Simulation summary

The (010) surface plane of alpha-RuP4 (4.7 Å thick) was studied in r2SCAN+rVV10 (remark: doubtful: it includes the strain energy of another functional's geometry), where its E_surf equals 1.7 J/m2. Within vdW-DF2, the neutral H interstitial (H_i) in RuIrO4 in #109 (24 atoms per supercell, pure elements as reference) (remark: doubtful: it includes the strain energy of another functional's geometry) is found to have an energy of formation of 0.6 eV. La-site Zr (ZrLa) (next to 4 Al and 4 Mg) in MgLa3Al2 in #164 (1 out of 18) was studied in DFT-r2SCAN, where its substitutional energy equals 0.4 eV. Within DD-RSH-CAM, Sn-site Ir (IrSn) in kesterite Cu2ZnSnS4 (1 out of 4) (remark: doubtful) is found to have a cell spin magnetic moment of 1 μ_B and a maximum spin magnetic moment on a single atom of 0.644 μ_B. Within DFT-PBEsol, a neutral vacant N site (VN) in a sheet of UNI (supercell size: 24 atoms) (remark: doubtful) is found to have a DOS near E_F (about ±0.4 eV) of 1.633 states/eV per atom and a spin polarization P close to the Fermi level of 91.07 %. Within DFT-HSE06, chalcopyrite ZnGeP2 is found to have a G_Hill of 53.66 GPa, a VRH Young's modulus of 132.4 GPa, a c11 of 132.9 GPa, a c12 of 56.30 GPa, a c13 of 59.12 GPa and a c33 of 132.8 GPa. Within DFT-r2SCAN, a neutral vacant Mg site (VMg) in MgAuF5 in #2 (supercell size: 28 atoms) is found to have an average outward movement of the atoms coordinating the defect site of 0.018 Å and a maximum host-atom displacement of 0.382 Å. Within BEEF-vdW, neutral Al on the Ga site (AlGa) in In2GaAl2N5 in #119 (50 atoms per supercell, pure elements as reference) (remark: doubtful: it includes the strain energy of another functional's geometry) is found to have an energy of formation of -1.9 eV. Within DFT-r2SCAN, KNaTa2O6 in #123 is found to have a conduction-band effective mass of 0.42 m0. The (110) surface plane of Mg3La4Y in #123 (10.9 Å thick) was studied in HSEsol, where its work function equals 3.0 eV. Within DFT-PBEsol, the (110) surface plane of Ru2NiGeSi2 in #123 (6.3 Å thick) is found to have a calculated energy band gap of 0.0 eV. Within DFT (LDA), the (001) surface plane of CaCO3 in #2 (6.2 Å thick) (remark: doubtful: it includes the strain energy of another functional's geometry) is found to have an E_surf of 0.6 J/m2. As measured, CaCO3 (R-3c) has a surface energy of 0.23 J/m² (experimental). Mo15Si2Sb10 in C2/m (far pair) was studied in PET-OMat-S (machine-learned potential), where its pair interaction energy E_int (negative values indicate attraction) equals -0.085 eV. Within rev-vdW-DF2, a neutral vacant Pd site (VPd) (4-fold site) in Y2Pd3AgAl4 in #115 (30 atoms per supercell, pure elements as reference) (remark: doubtful: it includes the strain energy of another functional's geometry) is found to have an energy of formation of 2.2 eV. Neutral Si on the Cu site (SiCu) in ZrNbCu2Si4 in #99 (supercell size: 32 atoms) was studied in DFT-r2SCAN, where its DOS near E_F (about ±0.4 eV) equals 0.245 states/eV per atom. A neutral P-on-Sb antisite (site 3 of 4) in InGa4PSb4 in R3m (30-atom cell) was studied in DFT-PBEsol (remark: doubtful: it relaxed to a cell whose proportions differ from the given one's by over 8%), where its DOS near E_F (about ±0.4 eV) equals 0.085 states/eV per atom. Within r2SCAN+rVV10, a 2D slab of Ge6SnSe8 in #148 (1-layer) is found to have an ionization potential (IP) of 5.6 eV. Within PET-OMat-S (machine-learned potential), TaIrNiZn in I-4m2 is found to have a lowest optical phonon frequency at Γ (imaginary shown as negative) of 125.9 cm-1. Within MACE-MPA-0 (machine-learned potential), ordered Hf0.8Zr0.2Co in #123 is found to have a c44 of 43.68 GPa, a Poisson's ratio from the Hill-averaged bulk and shear moduli of 0.351, a v_L (polycrystal) of 4.157 km/s, an isotropic aggregate V_S of 1.991 km/s and a Debye temperature from elastic constants of 265.9 K. Within PET-OMat-S+D3(BJ) (machine-learned potential), Mg4NiB15 in #8 (middle pair) is found to have a pair interaction energy E_int (negative values indicate attraction) of -0.990 eV. Within SevenNet-l3i5 (machine-learned potential), YScPd2 in #225 is found to have an atomic volume of 20 Å³ per atom. Within DFT-r2SCAN, YbPd2Si in #62 is found to have a formation enthalpy of -0.9 eV atom⁻¹. Within DFT-r2SCAN, In4AlGaAs4Sb2 in #12 is found to have an atomic volume of 23 Å³ per atom. Within DFT-HSE06, the (010) surface of Fe4Co3PtNi2 in Amm2 (3.6 Å film) is found to have a net magnetization of 2.1 μ_B/atom. Within PBEsol+DMFT, Cr2CuN in Pmmn is found to have a highest long-lived on-site d-electron moment in the paramagnetic (PM) phase of 0.649 μ_B, a max. d-shell μ_inst of 2.157 μ_B and a quasiparticle mass enhancement 1/Z of 1.589. Within OFR2, ordered Ba0.5Ca0.5Au in #123 (remark: doubtful: it includes the strain energy of another functional's geometry) is found to have a formation enthalpy of -0.7 eV atom⁻¹. The (110) surface of Ag7Cu3 in P4/mmm (4.0 Å film) was studied in r2SCAN+rVV10 (remark: doubtful: it includes the strain energy of another functional's geometry), where its E_surf equals 1.4 J/m2. Within DFT-HSE06, Bi-site K (KBi) (site 2 of 2) in triclinic BiTaO4 (1 out of 4) is found to have a substitutional energy of 1.9 eV. The (100) surface plane of Hg2Zn3S4Se in #119 (5.9 Å thick) was studied in HISS+SOC, where its calculated energy band gap equals 2.7 eV. Within DFT-r2SCAN, the (110) surface plane of Ir3ZnGa2 in #123 (4.3 Å thick) is found to have a ⟨d_NN⟩ of 2.604 Å, a distance between the top and bottom atomic planes of the slab of 2.435 Å and a minimum distance between any two atoms of 2.591 Å. Within DFT-PBEsol, W substituting for Ta in Ta2Fe3Ni in R-3m (1 in 8) is found to have a DOS near E_F (about ±0.4 eV) of 1.075 states/eV per atom, a spin polarization P close to the Fermi level of 8.40 %, a cell spin magnetic moment of 12.06 μ_B and a maximum spin magnetic moment on a single atom of 1.267 μ_B. Within DFT (LDA), Re substituting for W in WO3 in Pm-3m (11.1% Re) (remark: doubtful) is found to have a cell spin magnetic moment of 0.004 μ_B and a maximum spin magnetic moment on a single atom of 0.000 μ_B.